DFT results

Sr2Ni4SbAs3 in P-4m2 was studied in DFT (r2SCAN), where its Ni 3d orbital occupancy per atom equals 9.0, its band center ε_3d − EF of occupied Ni states equals -1.82 eV, its Sb 5s orbital occupancy per atom equals 1.7, its band center ε_5s − EF of occupied Sb states equals -9.91 eV, its Sb 5p orbital occupancy per atom equals 3.6 and its band center ε_5p − EF of occupied Sb states equals -3.89 eV.

Within DFT (r2SCAN), TaFeRuPt in Pmmm is found to have a Pt 5d orbital occupancy per atom of 8.9 and a band center ε_5d − EF of occupied Pt states of -4.24 eV.